Computed values

Cu2V2O7 (Fdd2) by PBEsol+U => highest thickness-shear piezoelectric coupling K² 0.8 %, largest effective transverse piezoelectric coefficient of a clamped film 0.44 C m⁻², max. energy harvesting FoM 1.7 GPa
Ga5O7(OH) (P63mc) by r2SCAN => highest thickness-shear piezoelectric coupling K² 2.9 %, largest effective transverse piezoelectric coefficient of a clamped film 0.50 C m⁻², max. energy harvesting FoM 2.5 GPa
15R-ZnS (R3m) by r2SCAN => highest thickness-shear piezoelectric coupling K² 0.6 %, largest effective transverse piezoelectric coefficient of a clamped film 0.18 C m⁻², max. energy harvesting FoM 0.4 GPa
Y2Cu2O5 (Pna21) by r2SCAN and HSE06 => highest thickness-shear piezoelectric coupling K² 0.0 %, largest effective transverse piezoelectric coefficient of a clamped film 0.11 C m⁻², max. energy harvesting FoM 0.1 GPa